Simulation summary

substitutional B on Si sites at the (110) twin boundary of MnP-type NiSi, A = 0.68 nm² per solute | DFT (r2SCAN) (remark: not checked against measurements) | segregation energy from a substitutional site in bulk NiSi (negative if bound) (most stable site): -0.39 eV